DFT results

Ni2InBi3 (P42/mcm, tetragonal) by r2SCAN+rVV10 => D(E) averaged from about 0.4 eV below to about 0.4 eV above EF 0.505 states/eV per atom
YScO4 (010) surface (Cm, monoclinic), 5.3 Å thick by PBEsol => CBM depth below vacuum 1.6 eV